PtSi (F-43m), at 12 GPa; DFT-r2SCAN (remark: without LO-TO splitting); highest-frequency Γ mode without LO–TO splitting 413 1/cm
GaScO3 (R-3c); DFT-PBEsol (remark: without LO-TO splitting); highest-frequency Γ mode without LO–TO splitting 650 1/cm
PbZrO3 (Amm2), +3% biaxial strain in the (100) plane; DFT-PBEsol (remark: without LO-TO splitting); highest-frequency Γ mode without LO–TO splitting 560 1/cm
intermetallic TaW4Nb3 (Cmmm, no. 65); PET-MAD-S 1.6 (machine-learned potential) (remark: without LO-TO splitting); highest-frequency Γ mode without LO–TO splitting 192 1/cm
rock-salt NbC (Fm-3m), +1.6% biaxial strain in the (001) plane; PET-MAD-S 1.6 (machine-learned potential) (remark: without LO-TO splitting); highest-frequency Γ mode without LO–TO splitting 452 1/cm; vs experiment: unstrained NbC (Fm-3m): zone-centre TO phonon = 567 cm⁻¹ (zone-centre optical mode, TO and LO not distinguished)
TiAl2 (Cmmm), -1.2% biaxial strain in the (001) plane; EAM (force field) (remark: without LO-TO splitting); highest-frequency Γ mode without LO–TO splitting 402 1/cm
CoF2 (P42/mnm), -1.6% biaxial strain in the (001) plane; DFT-PBEsol (remark: without LO-TO splitting); highest-frequency Γ mode without LO–TO splitting 488 1/cm
indium scandium nitride InScN2 (P3m1, no. 156); DFT (LDA) (remark: without LO-TO splitting); highest-frequency Γ mode without LO–TO splitting 574 1/cm
intermetallic RuCuAl2 (P4/mmm, no. 123); PET-OMat-S (machine-learned potential) (remark: without LO-TO splitting); highest-frequency Γ mode without LO–TO splitting 413 1/cm
magnesium tin sulfide MgSnS2 (P4/mmm, no. 123); DFT-PBEsol (remark: without LO-TO splitting); highest-frequency Γ mode without LO–TO splitting 184 1/cm
intermetallic RuIrNi2Al5 (Pmm2, no. 25); PET-OMat-S (machine-learned potential) (remark: without LO-TO splitting); highest-frequency Γ mode without LO–TO splitting 393 1/cm
rock-salt YTe (Fm-3m); DFT (LDA) (remark: without LO-TO splitting); highest-frequency Γ mode without LO–TO splitting 182 1/cm